Computed values

Mn2CoPdSb2 (R3m)
functional: PBEsol
net spin moment: 1.21 μB per atom

GaIn3Se3S, two-dimensional crystal
functional: PBEsol
a: 3.891 angstrom
b: 6.738 angstrom
⟨dNN⟩: 2.520 angstrom
geometric thickness (center to center of the outermost atoms): 5.236 angstrom
shortest Se–neighbor distance in the first coordination shell: 2.496 angstrom
distance from selenium to the furthest atom in its first coordination sphere: 2.674 angstrom